Within r²SCAN, alpha-Sr2V2O7 is found to have a bulk modulus B0 of 58 GPa. CoAlSi2Te6 [R3, #146] was studied in r2SCAN+rVV10, where its bulk modulus B0 equals 32 GPa. Within r²SCAN, V5Ge3 [P63/mcm, #193] is found to have a bulk modulus B0 of 124 GPa. Within r2SCAN+rVV10, CuHg2InSe4 [Cm, #8] is found to have a bulk modulus B0 of 54 GPa. Y3InAs2Te2 [R-3m] was studied in r²SCAN, where its bulk modulus B0 equals 45 GPa. Within r²SCAN, SrCoAl4 [Cmcm, #63] is found to have a bulk modulus B0 of 70 GPa. Within r²SCAN, L12 Pt3In [Pm-3m] is found to have a bulk modulus B0 of 220 GPa. Within r²SCAN, SrCe2O4 [Cc, #9] is found to have a bulk modulus B0 of 97 GPa. Within r2SCAN+rVV10, In9Se8 [P-6m2, #187] is found to have a bulk modulus B0 of 17 GPa. Within r2SCAN+rVV10, Na2O2 [P-62m, #189] is found to have a bulk modulus B0 of 60 GPa. AlV2O6F·2H2O [C2/m] was studied in r2SCAN+rVV10, where its bulk modulus B0 equals 33 GPa. BaCaSiO4 [P3, #143] was studied in r²SCAN, where its bulk modulus B0 equals 90 GPa. Within r²SCAN, olivine-type Mg2SnS4 is found to have a bulk modulus B0 of 55 GPa. Within r2SCAN+rVV10, Ba4Bi5As2 [P2/m, #10] is found to have a bulk modulus B0 of 39 GPa. Within r²SCAN, CaPt3O4 [Pm-3n, #223] is found to have a bulk modulus B0 of 208 GPa. AgCu3Ti4O12 [Im-3, #204] was studied in r²SCAN, where its bulk modulus B0 equals 230 GPa. Within r²SCAN, SrLaGaO4 [Cmcm] is found to have a bulk modulus B0 of 151 GPa. Sm5Ag11In4 [I4/m, #87] was studied in r²SCAN, where its bulk modulus B0 equals 81 GPa. KNbO2 [P-6m2, #187] was studied in r2SCAN+rVV10, where its bulk modulus B0 equals 158 GPa. CsNi14Al8P2 [P4/mmm, #123] was studied in r²SCAN, where its bulk modulus B0 equals 98 GPa. Ca3In2Si3O12 [Ia-3d] was studied in r²SCAN, where its bulk modulus B0 equals 143 GPa. Cs2HgSnS4 [P21/c, #14] was studied in r2SCAN+rVV10, where its bulk modulus B0 equals 15 GPa. Rb8FeSb7S16 [C2, #5] was studied in r2SCAN+rVV10, where its bulk modulus B0 equals 18 GPa. Within r²SCAN, Ti16Ru15Te [Fm-3m, #225] is found to have a bulk modulus B0 of 216 GPa.